the first transition state in the aqueous cleavage of the Si-Ge bond of Si(OH)-Ge at a corner of a ten-atom cage cut from silicon and capped with H, as on a (111) face, with Si elsewhere (a cluster model of SiGe) by OH⁻, 3 further explicit waters, etchant at 1 mol/L, direct path with no adduct; at this point: Si-O forms, Si-Ge breaks and H transfer
functional: ωB97M-V/SMD//B3LYP-D4
WBI of the Si–Ge bond to the leaving group: 0.86
intrinsic atomic orbital (IAO) charge on the Si center: 0.67 e
q$_{IAO}$(leaving Ge): -0.01 e
Si-O WBO (bond being formed): 0.15

the first transition state in the aqueous oxidation of the Si-Ge bond of SiH2(GeH3)-GeH3 (a cluster model of SiGe) by HO2⁻, 6 further explicit waters, etchant at 1 mol/L, multistep oxidation; at this point: Si-O forms
functional: ωB97M-V/SMD//B3LYP-D4
WBI of the Si–Ge bond to the leaving group: 0.99
intrinsic atomic orbital (IAO) charge on the Si center: 0.35 e
q$_{IAO}$(leaving Ge): 0.22 e
Si-O WBO (bond being formed): 0.14

TS2 for Si–Ge cleavage in Si(OH)$_{3}$-GeH$_{3}$ (SiGe cluster model) by HF + H$_{3}$O⁺ in water, 3 further explicit waters, etchant at 1 mol/L, its parts already together, associative path; at this point: Si-Ge breaks
functional: ωB97M-V/SMD//B3LYP-D4
WBI of the Si–Ge bond to the leaving group: 0.22
intrinsic atomic orbital (IAO) charge on the Si center: 1.94 e
q$_{IAO}$(leaving Ge): -0.35 e

first transition state (TS1) for NH$_{2}$O⁻ attack on SiH(OH)$_{2}$-GeH$_{3}$ (a cluster representing SiGe) leading to Si–Ge bond rupture in water, 3 further explicit waters, etchant at 1 mol/L, associative path; at this point: Si-O forms
functional: ωB97M-V/SMD//B3LYP-D4
WBI of the Si–Ge bond to the leaving group: 0.87
intrinsic atomic orbital (IAO) charge on the Si center: 1.27 e
q$_{IAO}$(leaving Ge): 0.11 e
Si-O WBO (bond being formed): 0.20